Computed values

the study of a defect (r2SCAN, along one configuration coordinate) gives the point defect P_S in AlAgLiBS₄ [I-4, #82] a room-temperature spectral width of the acceptor emission of 0.31 eV and a defect Huang-Rhys factor S of 5.2.
the study of a defect (r2SCAN+rVV10, along one configuration coordinate) predicts that the point defect P_S in BeZnS₂ [I-42d, #122] has a room-temperature spectral width of the acceptor emission of 0.40 eV and a defect Huang-Rhys factor S of 9.0.
the study of a defect (r2SCAN+rVV10, along one configuration coordinate) gives the point defect Rb_Sr in Sr₃PBr₃ [I4₁32, #214] a room-temperature spectral width of the acceptor emission of 0.35 eV and a defect Huang-Rhys factor S of 19.0.
the study of a defect (r2SCAN+rVV10, along one configuration coordinate) gives the point defect P_S in Ag₂GeTeS₂ [Imm2, #44] a room-temperature spectral width of the acceptor emission of 0.18 eV.
DFT-r2SCAN predicts that Li on Mg's site in CsLaMgTe3 [Cmcm] has a room-temperature spectral width of the acceptor emission of 0.44 eV.
DFT-r2SCAN gives As on Se's site in LiPb3SiSe4Br3 [P63] a room-temperature spectral width of the acceptor emission of 0.35 eV.
the study of a defect (r2SCAN, along one configuration coordinate) predicts that the point defect Fe_Co in Co₂TaScSb₂ [I-42d, #122] has a room-temperature spectral width of the acceptor emission of 0.21 eV and a defect Huang-Rhys factor S of 4.9.
the study of a defect (r2SCAN, along one configuration coordinate) gives the point defect C_N in BeGeN₂ [Pna2₁, #33] a room-temperature spectral width of the acceptor emission of 0.64 eV and a defect Huang-Rhys factor S of 9.5.
the study of a defect (r2SCAN, along one configuration coordinate) gives Zr on Nb's site in Cu15TaNb4S20 [R3m] a room-temperature spectral width of the acceptor emission of 0.08 eV.
the study of a defect (r2SCAN+rVV10, along one configuration coordinate) predicts that the point defect Pd_Ag in SnAgCaKO₄ [P2₁/c, #14] has a room-temperature spectral width of the acceptor emission of 0.37 eV and a defect Huang-Rhys factor S of 6.7.
the study of a defect (r2SCAN, along one configuration coordinate) gives P on S's site in Zn2BeS3 [Cmc21] a room-temperature spectral width of the acceptor emission of 0.39 eV and a defect Huang-Rhys factor S of 10.2.
the study of a defect (r2SCAN+rVV10, along one configuration coordinate) gives P on S's site in CsCuZnHfS4 [Ama2] a room-temperature spectral width of the acceptor emission of 0.26 eV and a defect Huang-Rhys factor S of 6.7.
the study of a defect (r2SCAN+rVV10, along one configuration coordinate) predicts that the point defect Mn_Fe in FeSi₁₅H₁₄ [P3, #143] (remark: relaxed again to a c axis 6% shorter than its try's) has a room-temperature spectral width of the acceptor emission of 0.40 eV and a defect Huang-Rhys factor S of 3.4.
the study of a defect (r2SCAN, along one configuration coordinate) gives the point defect P_S in Al₂Zn₂S₅ [P2₁, #4] a room-temperature spectral width of the acceptor emission of 0.44 eV and a defect Huang-Rhys factor S of 15.4.
the study of a defect (r2SCAN+rVV10, along one configuration coordinate) gives Te on I's site in CuI [P-3m1] a room-temperature spectral width of the acceptor emission of 0.20 eV.
the study of a defect (r2SCAN+rVV10, along one configuration coordinate) predicts that the point defect Pd_Ag in monoclinic silver antimony sulfide [C2/c, #15] has a room-temperature spectral width of the acceptor emission of 0.37 eV and a defect Huang-Rhys factor S of 32.5.
DFT-r2SCAN predicts that the point defect As_Se in Pb₃AgSiSe₄Br₃ [P6₃, #173] has a room-temperature spectral width of the acceptor emission of 0.38 eV.
DFT-r2SCAN gives the point defect P_S in ZnCuBa₃Li₃Ge₂SiS₁₂ [P1, #1] a room-temperature spectral width of the acceptor emission of 0.37 eV.
the study of a defect (r2SCAN+rVV10, along one configuration coordinate) gives P on S's site in LiMgCd2ZnAlS6 [P1] a room-temperature spectral width of the acceptor emission of 0.34 eV and a defect Huang-Rhys factor S of 11.3.
r2SCAN+rVV10 gives Se on Br's site in CuAlBr4 [P-42c] a room-temperature spectral width of the acceptor emission of 0.30 eV.
the study of a defect (r2SCAN+rVV10, along one configuration coordinate) predicts that the point defect Be_Al in Al₂MgTe₂S₂ [R-3m, #166] has a room-temperature spectral width of the acceptor emission of 0.34 eV and a defect Huang-Rhys factor S of 7.6.
the study of a defect (r2SCAN, along one configuration coordinate) predicts that the point defect Ni_Cu in SnMgCuLiS₄ [I-4, #82] has a room-temperature spectral width of the acceptor emission of 0.27 eV and a defect Huang-Rhys factor S of 7.6.
DFT-r2SCAN gives the point defect P_S in Zn₂MgLi₄S₅ [P-4m2, #115] a room-temperature spectral width of the acceptor emission of 0.46 eV.
the study of a defect (r2SCAN+rVV10, along one configuration coordinate) gives Sb on Te's site in CdTe [Pnnm] a room-temperature spectral width of the acceptor emission of 0.28 eV and a defect Huang-Rhys factor S of 18.1.
DFT-r2SCAN gives P on S's site in RbZn3GaS5 [C2] a room-temperature spectral width of the acceptor emission of 0.38 eV.
the study of a defect (r2SCAN+rVV10, along one configuration coordinate) gives the point defect Li_Mg in MgCaAsI [P-3m1, #164] a room-temperature spectral width of the acceptor emission of 0.35 eV and a defect Huang-Rhys factor S of 12.7.
the study of a defect (r2SCAN, along one configuration coordinate) gives the point defect N_O in GaScCu₂O₄ [P2/m, #10] a room-temperature spectral width of the acceptor emission of 0.45 eV and a defect Huang-Rhys factor S of 8.2.
the study of a defect (r2SCAN, along one configuration coordinate) predicts that the point defect N_O in HfOSe [P2₁3, #198] has a room-temperature spectral width of the acceptor emission of 0.36 eV and a defect Huang-Rhys factor S of 13.9.
the study of a defect (r2SCAN+rVV10, along one configuration coordinate) predicts that As on Se's site in Se2S7 [P31] has a room-temperature spectral width of the acceptor emission of 0.23 eV and a defect Huang-Rhys factor S of 7.1.
the study of a defect (r2SCAN, along one configuration coordinate) gives the point defect Ni_Cu in Cu₂KCsTeS [Pmmn, #59] a room-temperature spectral width of the acceptor emission of 0.30 eV and a defect Huang-Rhys factor S of 20.3.
the study of a defect (r2SCAN+rVV10, along one configuration coordinate) gives Ni on Cu's site in CuMg3AlTe5 [P1] a room-temperature spectral width of the acceptor emission of 0.24 eV and a defect Huang-Rhys factor S of 6.6.
the study of a defect (r2SCAN+rVV10, along one configuration coordinate) predicts that P on S's site in Li2BeGaAlS5 [C2] has a room-temperature spectral width of the acceptor emission of 0.51 eV and a defect Huang-Rhys factor S of 16.7.